Simulation summary

When the band of the antisymmetric Si-O stretch of O bonded to two Si (one mode per cell) at the reacting site before the step O-SiMe3* + InMe3 → O-InMe2* + SiMe4 (earlier: SiMe3(NMe2) binds at O-H and loses NMe2 as HNMe2) on Q³ α-cristobalite SiO2(101) surface (4.9 SiOH nm⁻²) (A_cell = 1.6 nm²) is calculated with rev-vdW-DF2 (remark: not checked against measurements), the infrared intensity (per cell, field normal to the surface) is 310 km/mol.